With RPBE//r2SCAN+rVV10, we obtain for the etch step (*N)2Si(OH)2 + H2O(g) + NH3(g) → (*N)Si(OH)3 + *NH + NH3(g) (H2O breaking the Si-N back bond, with NH3 as the proton's relay; once the site has reacted with 1 H2O; the site also has a dative bond to *NH2) on β-Si3N4(0001) passivated by 6.0 NH2 and 6.0 NH per nm² (1.50 nm² supercell) (remark: r2SCAN+rVV10 missed its lab check on barriers; a barrierless path may exist; a higher saddle may lie on the way; a lower path may exist; other bonds change too; the saddle covers only a later part of the step; the saddle covers only part of the step) a reverse activation energy from the adsorbed products of 4.11 eV.